Computed values

[DFT-HSE06] corundum (Al2O3), Co incorporated on the Al sublattice, charge +1, spin 1/2, about C3 symmetry, nucleus: Al with 6 O at 1.83 to 2.01 Å, 2.64 Å from the atom with the most spin (remark: the isotropic part lacks core polarization): ²⁷Al isotropic hyperfine coupling constant = 7.50 MHz, ²⁷Al anisotropic hyperfine constant b (A∥ = a + 2b) = 1.56 MHz
[r²SCAN on HSE06 geometries] wurtzite AlN (P63mc), Ca on Al's site next to Zr on Al's site, charge +1, spin 1/2, about C1 symmetry, nucleus: Al with 4 N at 1.86 to 1.94 Å, 1.94 Å from the atom with the most spin (remark: the isotropic part lacks core polarization): ²⁷Al isotropic hyperfine coupling constant = -20.0 MHz, ²⁷Al anisotropic hyperfine constant b (A∥ = a + 2b) = 0.66 MHz